Calculated properties

According to HSE06 hybrid DFT, Mg on Hf's site in HfZrO4 [Pc] (net spin 1 μB at charge -1 and 0 μB at charge -2) (remark: one charge is never the lowest (negative U); such barriers missed their lab check, and real ones can be far lower) has a ΔE_b for electron capture, q = -1 (classical, from potential energy curves along the configuration coordinate) of 1.92 eV. At the HISS level, the Au_Hf defect in monoclinic HfO2 [P2_1/c, No. 14] (overall spin moment 1 μB when the defect charge is 0, 0 μB when it is -1) (remark: one charge is never the lowest (negative U); the host also self-traps holes; from an extrapolated curve; such barriers missed their lab check, and real ones can be far lower) shows a classical barrier for hole capture at charge state -1 (configuration-coordinate diagram) of 0.01 eV.